Computed values

Sn2WF8 in C2/m was studied in r2SCAN+U+rVV10, where its number of 5s electrons per tin atom in filled states equals 1.7, its centre of gravity of the occupied Sn 5s states with respect to the top of the valence band equals -3.69 eV, its number of 5p electrons per tin atom in filled states equals 0.8, its centre of gravity of the occupied Sn 5p states with respect to the top of the valence band equals -4.35 eV, its number of 5d electrons per tungsten atom in filled states equals 3.3 and its centre of gravity of the occupied W 5d states with respect to the top of the valence band equals -3.97 eV.

TlPbScCl6 in P-31c, #163 was studied in r2SCAN+rVV10, where its electron effective mass equals 8.90 m_e.